First-principles data

| Compound | System | Method | Result |
|---|---|---|---|
| H-terminated Si(100)-(2×1) with one H per dimer atom | reaction Si-H* + SiH4 → Si-SiH3* + H2 (ligand exchange on a hydrogen-ended surface), 1.18 nm² cell | r2SCAN+rVV10 | H-H distance at the transition state (a bond that the reaction forms) 1.06 Å; Si-Si distance at the transition state (a bond that the reaction forms) 2.52 Å; Si-H distance at the transition state (a bond that the reaction breaks, shorter of two) 1.66 Å; Si-H distance at the transition state (a bond that the reaction breaks, longer of two) 1.83 Å; lower bound on the magnitude of the unstable-mode frequency at the transition state 1139 1/cm |
| hydrogen-covered silicon (001)-2×1 surface containing rebonded SB steps | reaction H* + H* → H2(g) (recombinative desorption) at the two atoms of the upper terrace's last dimer (Ge-H and Ge-H), 4.73 nm² cell | r2SCAN+rVV10 | TS distance between the two H atoms that become bonded 0.93 angstrom; TS bond length of the shorter of the two Ge–H bonds that are cleaved 1.83 angstrom; TS bond length of the longer of the two Ge–H bonds that are cleaved 2.01 angstrom; νi(TS), lower bound 757 1/cm |
| α-cristobalite SiO2(101) with 4.9 single silanols per nm² | reaction O-H* + SiH2I2 → O-SiHI2* + H2 (first ligand exchange), 1.63 nm² cell | r2SCAN+rVV10 | H-H distance at the transition state (a bond that the reaction forms) 1.15 Å; TS bond length of the new Si-O bond 1.77 angstrom; saddle-point distance R(O···H) of the bond broken in the reaction 1.14 angstrom; saddle-point distance R(Si···H) of the bond broken in the reaction 1.64 angstrom; lower bound on the magnitude of the unstable-mode frequency at the transition state 1280 1/cm |
| otherwise clean Si(001)-2×1, with one C atom in the nearest like top site that isn't bonded to the site | reaction H* + H* → H2(g) (recombinative desorption) at the two atoms of one dimer (Si-H and Si-H), 2.36 nm² cell | r2SCAN+rVV10 | TS distance between the two H atoms that become bonded 0.97 angstrom; TS bond length of the shorter of the two Si–H bonds that are cleaved 1.67 angstrom; TS bond length of the longer of the two Si–H bonds that are cleaved 2.07 angstrom; νi(TS), lower bound 813 1/cm |